Calculated properties

Ge1 Pd6 Sb2 (space group P-62m, #189) / r²SCAN / states at the Fermi level per eV per atom of its element (Pd 4d): 0.33 / states at the Fermi level per eV per atom of its element (Ge 4s): 0.071 / states at the Fermi level per eV per atom of its element (Ge 4p): 0.30 / states at the Fermi level per eV per atom of its element (Sb 5s): 0.18 / states at the Fermi level per eV per atom of its element (Sb 5p): 0.60